rhombohedral GaInO3 (0001) in #148, 19.1 Å slab
functional: r2SCAN meta-GGA
ionization potential: 6.26 eV

orthorhombic Cu2GeSe3 in Imm2, (100) surface, 4.0 Å film
functional: DFT (PBEsol)
electron affinity: 4.23 eV